Simulation summary

rhombohedral Cl2 Ge1 La2 (R-3m, rhombohedral) / vdW-DF-C09 / atomic volume: 29.5 Å³/atom